Calculated properties

## Mg5Sn2 in No. 63
r2SCAN meta-GGA results
heat of formation: -0.14 eV/atom

## CuPtCrO6 in P-31c
r2SCAN meta-GGA results
Js: 0.13 T
spin polarization at EF: -100 %